First-principles data

Formula  Space group  Case  Theory  Remark  Substitution energy [eV]
Li2S  Immm, No. 71  substitutional Bi on the S site (Bi_{S}), +3.6% biaxial strain in the (110) plane, 1/8 doping  PET-OMat-S (machine-learned potential)  -  4.4
antiperovskite Na3OCl  -  substitutional Te on the Cl site (Te_{Cl}), site fraction 1/8  r²SCAN  -  3.0
ordered Ba0.5Sr0.5O  P4/mmm, No. 123  substitutional Cs on the Ba site (Cs_{Ba}), site fraction 1/8  SevenNet-0 (machine-learned potential)  -  3.9
Si2GeN4  P2_1/m, No. 11  substitutional Se on the N site (Se_{N}) (site 3 of 4), site fraction 1/16  GGA-PBE  -  4.7
HgZnTe2  P3m1  As substituting for Te (next to 1 Hg and 3 Zn), 1 in 18  DFT-LDA  -  0.9
ordered Mg0.25Zn0.75S0.75Te0.25  P3m1, No. 156  substitutional P on the Te site (P_{Te}), site fraction 1/4  MACE-MPA-0 (machine-learned potential)  -  0.4
InGa4N5  R3m  Zn substituting for Ga (site 2 of 4), 1 in 12  PET-OMAD-S (machine-learned potential)  -  1.9
NbWC  P4/nmm, No. 129  substitutional Ta on the Nb site (Ta_{Nb}), site fraction 1/8  GGA-PBEsol  -  0.0
Sr6GaN5  P6_3/mcm, No. 193  substitutional O on the N site (O_{N}) (3-fold site), site fraction 1/10  AM05  doubtful: it includes the strain energy of another functional's geometry  -2.6
NaZnAs  P4/nmm  Pb substituting for Zn, 1 in 8  r²SCAN  -  2.2
PaIr3  P4/mmm, No. 123  substitutional Ni on the Ir site (Ni_{Ir}) (site 2 of 2), +2.4% biaxial strain in the (001) plane, 1/24 doping  r²SCAN  -  0.7
ordered Hf0.5Zr0.5SiSe0.75S0.25  Cm, No. 8  substitutional Ni on the Si site (Ni_{Si}), site fraction 1/16  PET-OMat-S (machine-learned potential)  -  0.6